{"formula": "Mg2MnTi3O8", "sg": "R-3m", "xc": "r2SCAN meta-GGA", "bulk elastic modulus [GPa]": 172}
{"formula": "AgCu₂Sc₃Se₆", "sg": "P2/m, No. 10", "xc": "Boltzmann equation in r2SCAN", "proportion of κL due to wave-like phonon tunnelling at 300 K (Boltzmann equation, r2SCAN) [%]": 36.00, "lattice thermal conductivity anisotropy ratio κ_max/κ_min at 300 K (BTE, r2SCAN)": 2.38, "lowest principal lattice thermal conductivity at 300 K from the phonon Boltzmann equation with r2SCAN force constants [W m-1 K-1]": 0.47, "average relative linewidth ⟨Γ/ω⟩ at 300 K from the r2SCAN phonon Boltzmann equation [%]": 6.40, "directionally averaged lattice thermal conductivity κL at 300 K from the r2SCAN phonon BTE [W m-1 K-1]": 0.83}